First-principles data

According to transition-state theory on rev-vdW-DF2//r2SCAN+rVV10, the reaction O-H* + Mo(NtBu)2(NMe2)2 → O-Mo(NtBu)2(NMe2)* + HNMe2 (Mo(NtBu)2(NMe2)2 = bis(tert-butylimido)bis(dimethylamido)molybdenum) at a full inhibitor layer of butylphosphonic acid (bound by BuPO3H2 + OH* → PC4H10O3* + H2O; 5.4 per nm²) on amorphous Al2O3 with 7.2 OH per nm² (1.11 nm² cell, gas at 10 Pa) (remark: not checked against measurements; crowded by its periodic images; from a constrained structure, not a true saddle; one patch of a glass that a learned potential made; the reference layer relaxed to a lower form; the slab has a lower form; with estimated vibrations) has a log10 of the rate constant of the reaction from the adsorbed state in s⁻¹ (250 °C) of -171.1.
At the transition-state theory on optB88-vdW//r2SCAN+rVV10 level, the reaction O-[C3H9Si]* + Zr(NMe2)4 → O-Zr(NMe2)3* + [C3H9Si]NMe2 (Zr(NMe2)4 = tetrakis(dimethylamido)zirconium) at a full inhibitor layer of (dimethylamino)trimethylsilane (bound by SiMe3(NMe2) + H* → SiC3H9* + C2H7N; 2.8 per nm²) on amorphous SiO$_{2}$ with 4.1 OH/nm² (surface cell area 1.45 nm², p = 10 Pa) (remark: not checked against measurements; one patch of a glass that a learned potential made; the slab has a lower form; with estimated vibrations) shows a log10 of the rate constant of the reaction from the adsorbed state in s⁻¹ (250 °C) of -12.8.
According to transition-state theory on ωB97M-V//r2SCAN+rVV10, the reaction Hf(NMe2)4 → HfC8H24N4(H)* (in which the surface's O-H bond parts, with what it took from the surface in brackets; Hf(NMe2)4 = tetrakis(dimethylamido)hafnium) at a full inhibitor layer of pivalic acid (bound by tBuCOOH + OH* → C5H9O2* + H2O; 3.3 per nm²) on amorphous HfO$_{2}$ with 6.7 OH/nm² (surface cell area 1.19 nm², p = 10 Pa) (remark: not checked against measurements; an unconfirmed saddle; one patch of a glass that a learned potential made; with estimated vibrations) has a log10 of the rate constant of the reaction from the adsorbed state in s⁻¹ (250 °C) of -5.4.
According to transition-state theory on ωB97M-V//r2SCAN+rVV10, the reaction O-H* + Ru(tmm)(CO)3 → O-Ru(CO)3(tmm·H)* (Ru(tmm)(CO)3 = tricarbonyl(trimethylenemethane)ruthenium) at a full inhibitor layer of acetic acid (bound by AcOH + OH* → C2H3O2* + H2O; 4.5 per nm²), less one molecule per cell, on hydroxylated m-ZrO$_{2}$($\bar{1}$11) with 4.5 bridging OH/nm² (surface cell area 1.33 nm², p = 10 Pa) (remark: not checked against measurements; with estimated vibrations) has a log10 of the rate constant of the reaction from the adsorbed state in s⁻¹ (250 °C) of -6.6.
At the transition-state theory on HSE06-D3(BJ)//r2SCAN+rVV10 level, the reaction RuO4 → RuO4* (in which the surface's Si-N bond parts) at a full inhibitor layer of HCOOH (bound by HCOOH + NH2* → CHO2* + NH3; 4.3 per nm²), less one molecule per cell, on amorphous Si$_{3}$N$_{4}$ with surface densities of 4.3 NH$_{2}$ and 4.3 NH per nm² (surface cell area 1.16 nm², p = 10 Pa) (remark: not checked against measurements; a higher saddle may lie on the way; from a constrained structure, not a true saddle; its edge-sharing tetrahedra may be unusually reactive; one patch of a glass that a learned potential made; the slab has a lower form; with estimated vibrations) shows a log10 of the rate constant of the reaction from the adsorbed state in s⁻¹ (250 °C) of -6.7.
According to transition-state theory on optB88-vdW//r2SCAN+rVV10, the reaction Mo(CO)6 → Mo(CO)5* + CO* at a full inhibitor layer of trimethoxy(propyl)silane (bound by Si(nPr)(OMe)3 → SiC5H13O2* + CH2O* + ½ H2; 2.0 per nm²), less one molecule per cell, on bare Mo(110) (1.54 nm² cell, gas at 10 Pa) (remark: not checked against measurements; from a constrained structure, not a true saddle; the inhibitors move aside, over an unknown barrier; with estimated vibrations) has a log10 of the rate constant of the reaction from the adsorbed state in s⁻¹ (250 °C) of 12.7, a log10 of the reverse rate constant in s⁻¹ (250 °C) of 8.7 and a log10 of the reaction probability per collision (250 °C) of 0.0.
At the transition-state theory on rev-vdW-DF2//r2SCAN+rVV10 level, the reaction [C4H10N]* + Ru(EtCp)2 → EtCp* + [C4H10N]Ru(EtCp) (Ru(EtCp)2 = bis(ethylcyclopentadienyl)ruthenium) at a full inhibitor layer of butylamine (bound by BuNH2 → C4H10N* + ½ H2; 6.1 per nm²), less one molecule per cell, on bare Cu(111) (1.48 nm² cell, gas at 10 Pa) (remark: not checked against measurements; a higher saddle may lie on the way; an inhibitor lifts off the surface, over an unknown barrier; from a constrained structure, not a true saddle; includes a rearrangement of the surface; the reference layer relaxed to a lower form; the top may be a constrained point on the way into the layer; with estimated vibrations) shows a log10 of the rate constant of the reaction from the adsorbed state in s⁻¹ (250 °C) of -11.8.
At the transition-state theory on optB88-vdW//r2SCAN+rVV10 level, the reaction RuO4 → RuO3* + O* at a full inhibitor layer of HCOOH (bound by HCOOH → CHO2* + ½ H2; 5.6 per nm²) on TiN(100) (clean surface) (surface cell area 1.78 nm², p = 10 Pa) (remark: not checked against measurements; its electronic state is in doubt; the adsorbed precursor is ionized, so this holds only at about one per cell; with estimated vibrations) shows a log10 of the rate constant of the reaction from the adsorbed state in s⁻¹ (250 °C) of 3.6.
At the transition-state theory on rev-vdW-DF2//r2SCAN+rVV10 level, the reaction [C5H5N]H* + Hf(NMe2)4 → [C5H5N]Hf(NMe2)3* + HNMe2 (Hf(NMe2)4 = tetrakis(dimethylamido)hafnium) at a full inhibitor layer of pyridine (bound by pyridine + H* → C5H6N*; 1.4 per nm²), less one molecule per cell, on amorphous TiO$_{2}$ with 4.1 OH/nm² (surface cell area 1.46 nm², p = 10 Pa) (remark: not checked against measurements; a higher saddle may lie on the way; from a constrained structure, not a true saddle; one patch of a glass that a learned potential made; with estimated vibrations) shows a log10 of the rate constant of the reaction from the adsorbed state in s⁻¹ (250 °C) of 3.5.
At the transition-state theory on rev-vdW-DF2//r2SCAN+rVV10 level, the reaction Hf(NEtMe)4 → Hf(NEtMe)3* + NEtMe* (Hf(NEtMe)4 = tetrakis(ethylmethylamido)hafnium) at a full inhibitor layer of acetylacetone (enol) (bound by Hacac → C5H7O2* + ½ H2; 2.5 per nm²), less one molecule per cell, on Ru(0001) (clean surface) (surface cell area 1.57 nm², p = 10 Pa) (remark: not checked against measurements; from a constrained structure, not a true saddle; with estimated vibrations) shows a log10 of the rate constant of the reaction from the adsorbed state in s⁻¹ (250 °C) of -1.6.
According to transition-state theory on optB88-vdW//r2SCAN+rVV10, the reaction [C8H20NSi]* + HfCl4 → Cl* + [C8H20NSi]HfCl3* at a full inhibitor layer of butyl(dimethylamino)dimethylsilane (bound by SiMe2(nBu)(NMe2) → SiC8H20N* + ½ H2; 2.0 per nm²) on W(110) (clean surface) (surface cell area 1.48 nm², p = 10 Pa) (remark: not checked against measurements; from a constrained structure, not a true saddle; with estimated vibrations) has a log10 of the rate constant of the reaction from the adsorbed state in s⁻¹ (250 °C) of -0.7.
According to transition-state theory on optB88-vdW//r2SCAN+rVV10, the reaction Hf(NEtMe)4 → Hf(NEtMe)3* + NEtMe* (Hf(NEtMe)4 = tetrakis(ethylmethylamido)hafnium) on amorphous WO3 with 4.1 OH per nm² (a model of tungsten's native oxide) (1.46 nm² cell, gas at 10 Pa) (remark: r2SCAN+rVV10 missed its lab check on sticking probabilities; from a constrained structure, not a true saddle; one patch of a glass that a learned potential made; with estimated vibrations) has a log10 of the rate constant of the reaction from the adsorbed state in s⁻¹ (250 °C) of 10.0.